Simulation summary

* monoclinic C6H7NO3 (#11), at 6 GPa: r²SCAN+D3(BJ) (remark: doubtful: two programs disagree under rVV10) electron effective mass 2.56 m0
* tetragonal ordered Cd0.5Hg0.5BeSe2 (#121): DFT (r2SCAN) electron effective mass 0.15 m0